DFT results

hexagonal InGaO3 (P63/mmc), (10-10) surface, 5.8 Å film by SevenNet-l3i5 (machine-learned potential) → γ_surf 0.75 J/m^2
stishovite (SiO2) (P42/mnm), (110) surface, 14.8 Å film by PBEsol → γ_surf 1.35 J/m^2 [experiment: SiO2 (amorphous, fused silica): mean surface energy = 0.3 J/m² (approximate, solid-vapour)]
AlInPAs (R3m), (11-20) surface plane, 10.1 Å slab by PBE+rVV10L (remark: doubtful: it includes the strain energy of another functional's geometry) → γ_surf 0.66 J/m^2
lanthanum copper oxytelluride (P4/nmm), (100) surface plane, 4.1 Å slab by PBEsol → γ_surf 0.59 J/m^2
cubic boron phosphide, (110) surface plane, 6.4 Å slab by PBEsol → γ_surf 2.19 J/m^2
IrLi (P-6m2), (11-20) surface plane, 5.3 Å slab by RPBE (remark: doubtful: it includes the strain energy of another functional's geometry) → γ_surf 1.65 J/m^2
IrMnB4 (Pmm2), (110) surface plane, 4.8 Å slab by PET-OMat-S (machine-learned potential) → γ_surf 1.75 J/m^2
Al2AsSb (P3m1), (11-20) surface plane, 12.5 Å slab by PET-MAD-S 1.6 (machine-learned potential) → γ_surf 0.57 J/m^2
PdTeSe (P3m1), (11-20) surface plane, 9.8 Å slab by r2SCAN+rVV10 (remark: doubtful: it includes the strain energy of another functional's geometry) → γ_surf 0.79 J/m^2
NbNO (I41md), (110) surface plane, 4.2 Å slab by MACE-MPA-0 (machine-learned potential) → γ_surf 1.45 J/m^2
MoSi2-type ZnTi2, (110) surface plane, 6.4 Å slab by PBE → γ_surf 1.88 J/m^2
CrB-type CaSi (Cmcm), (001) surface, 11.7 Å film by PBE → γ_surf 0.76 J/m^2